First-principles data

| formula | symmetry | case | method | remark | result |
|---|---|---|---|---|---|
| bare Ni(111) surface | - | ordered monolayer of C6H6O (R-OH → RO* + ½ H2, R = phenyl), 2-molecule cell, 4.81 molecules/nm² | optB88-vdW on rev-vdW-DF2 geometries | this kind of calculation missed its lab check; such changes were mostly too negative; noisy by about 0.05 eV | work function shift ΔΦ on coating -1.37 eV |
| clean rutile TiO₂(110) surface | - | ligand transfer O* + PCl3 → O-PCl2* + Cl*, which hands Cl to a top Ti atom (originally bonded to 5 O), periodic surface cell, 1.15 nm² in area | r²SCAN+rVV10 | its electronic state is in doubt; other bonds change too; sensitive to the slab's thickness; the saddle covers only a later part of the step | qTS(Ti) of the reacting atom (Bader) 2.32 e; qTS(O) of the reacting atom (Bader) -1.41 e; qTS(P) of the reacting atom (Bader) 3.22 e; qTS(Cl) of the reacting atom (Bader) -0.55 e |
| In-Ga-Zn oxide (amorphous, 1:1:2 metal atomic ratio) | - | H atom (neighbours Zn at 1.64 Å (which has 3 O), Zn at 1.84 Å (4 O); nearest O at 2.31 and 2.56 Å) at an O vacancy with one H 3.6 Å away (charge 0; as H on metal; the missing O was bonded to 1 In, 1 Ga and 2 Zn; the metals nearest to the vacant site are In at 2.0 Å, In at 2.0 Å, Zn at 2.1 Å, Ga at 2.6 Å and Zn at 3.3 Å) | r2SCAN | not checked against measurements; a learned potential made the glass; it may ionize in a larger cell; this form is never the stable one in HSE06 | ¹H a_iso 15.1 MHz; smallest-magnitude eigenvalue of the ¹H hyperfine matrix 14.3 MHz; ¹H hyperfine interaction along the principal axis of second-strongest coupling 14.7 MHz; A_max(¹H) (hyperfine principal value of largest magnitude) 16.4 MHz |
| a-LaAlO₃ | - | reaction Al-O + NH3 → Al-NH2 + H-O of one molecule with one Al-O bond, at a representative 1.79 Å Al–O bond, with the attacked Al coordinated by 4 O, and the leaving O by 2 Al and 1 La at 93° and 126° to that bond | PBE0-D3(BJ) on r²SCAN+rVV10 geometries | barely checked against measurements; a learned potential made the glass; other bonds change too; probably about 0.2 eV too low, to judge by coupled cluster on molecules; the search is unsure in glasses with a metal; the attacked bond doesn't fully break; includes a lasting rearrangement of the glass | ETS (vs. free gas + empty glass) 2.20 eV |
| β-gallium(III) oxide | C2/m | complex formed by S substituting for O and an O monovacancy, on O bonded to 3 Ga at 1.91 Å on average and O bonded to 4 Ga at 2.01 Å on average, magnetization 1 μB per cell at charge +3 and 0 μB per cell at charge +2 | HISS | one charge is never the lowest (negative U); the same atoms are lower as another defect; the pair isn't bound at some charges; the host also self-traps holes; such barriers missed their lab check, and real ones can be far lower | classical hole capture barrier at charge +2 from the configuration coordinate diagram 0.02 eV; Marcus activation energy for hole capture by the defect in charge state +2 0.04 eV |
| SiH3Cl adsorbed on Ru/Si-terminated CsCl-type RuSi(110) precovered with 2.1 tmm per nm² | - | 0.97 nm² cell, tmm: trimethylenemethane | r²SCAN+rVV10//rev-vdW-DF2 | the same calculation in rev-vdW-DF2 missed its lab check on clean surfaces; it may split as it lands | E_ads (negative if bound) -1.93 eV |
| non-polar orthorhombic HfO₂ (space group Pbcn) co-doped with 6.25 cat.% Al and 6.25 cat.% Ta | - | 0% biaxial strain relative to the polar phase's (001) plane, lowest-energy orientation for this phase, one Hf₂₈Al₂Ta₂O₆₄ SQS cell | HSE06 on r²SCAN+rVV10 geometries | not checked against measurements | highest occupied state relative to that of the polar Pca2_1 film (anion alignment) -0.21 eV; CBM relative to the polar Pca21 film's CBM, anion-aligned -0.02 eV |
| reaction TiF4(g) + 3 SiH4(g) → TiSi2(s) + SiF4(g) + 6 H2(g) | - | - | optB88-vdW//rev-vdW-DF2 | this method missed its lab check, putting depositions too far uphill | reaction energy (electronic) -1.07 eV; reaction free energy at 200 °C with each gas at 1 bar -2.46 eV; reaction free energy at 300 °C with each gas at 1 bar -2.72 eV; reaction free energy at 400 °C with each gas at 1 bar -3.00 eV |